At the r²SCAN+SOC level, IrLa$_2$Ca in R3m, rhombohedral shows a mean atomic volume of 38 Å³/atom.

According to optB86b-vdW, TiNbZrN$_3$ in P$\bar{3}$m1, trigonal has a mean atomic volume of 11 Å³/atom.

At the rVV10 level, Co$_4$N in Pm$\bar{3}$m, cubic (+1.6% biaxial strain in the (001) plane) shows a mean atomic volume of 11 Å³/atom.

According to r²SCAN, CuRh$_5$ in P4/mmm, tetragonal has a mean atomic volume of 13 Å³/atom.

At the r²SCAN+rVV10 level, ScHfSb in P4/nmm shows a mean atomic volume of 23 Å³/atom.

At the OFR2 level, VIr2Zn in P4/mmm (-1% biaxial strain in the (001) plane) shows a mean atomic volume of 14 Å³/atom.

According to MS0, YOH in R$\bar{3}$m, rhombohedral has a mean atomic volume of 13 Å³/atom.

At the GGA-PBEsol level, InCuSiS$_4$ in I$\bar{4}$, tetragonal (+0.5% biaxial strain in the (001) plane) shows a mean atomic volume of 21 Å³/atom.

According to GGA-PBEsol, InZrSe in P4/nmm, tetragonal has a mean atomic volume of 21 Å³/atom.

At the GGA-PBEsol level, GaAlIn₂N₃P in Cm, #8 shows a mean atomic volume of 15 Å³/atom.

At the GGA-PBEsol level, RbHg2InSe4 in I222 shows a mean atomic volume of 31 Å³/atom.

At the HSE level, Mg3SnTe4 in P4/mmm shows a mean atomic volume of 28 Å³/atom.